Calculated properties

When a surface Si atom (bonded to 3 Si, and to Ti of the adsorbate; 0.3 Å below the adsorbate-free surface's top heavy atom; one of 2 alike) beside reacted TiI4 (split into I3Ti (on Si) and I (on Si)) on clean Si(100)-p(2×2) surface with asymmetric dimers (surface coverage 0.85 nm⁻²) is calculated with r2SCAN ΔSCF on r2SCAN+rVV10 geometries (remark: its lab check passed, but had no case like this; other products may be lower), the core-level Si 2p3/2 binding energy (from the vacuum level of the adsorbate-free surface, calibrated to one measured line) is 103.95 eV, the core-level Si 2p3/2 binding-energy shift (relative to the substrate's own line) is -0.29 eV, the initial-state part of the Si 2p3/2 shift (relative to the substrate's own line) is -0.18 eV and the final-state (screening) part of the Si 2p3/2 shift (relative to the substrate's own line) is -0.11 eV.
When a Si atom (in C6H15O3Si; bonded to 3 O, and to O of the surface) of the adsorbed product of the step O-H* + Si(OEt)4 → O-Si(OEt)3* + EtOH on α-cristobalite SiO2(101) slab with single (Q3) silanols at a coverage of 4.9 nm⁻² (surface coverage 0.61 nm⁻²) is calculated with r2SCAN ΔSCF on r2SCAN+rVV10 geometries (remark: its lab check passed, but had no case like this; the product may have lower forms), the core-level Si 2p3/2 binding energy (from the vacuum level of the adsorbate-free surface, calibrated to one measured line) is 108.27 eV, the core-level Si 2p3/2 binding-energy shift (relative to the substrate's own line) is -0.37 eV, the initial-state part of the Si 2p3/2 shift (relative to the substrate's own line) is -0.35 eV and the final-state (screening) part of the Si 2p3/2 shift (relative to the substrate's own line) is -0.02 eV.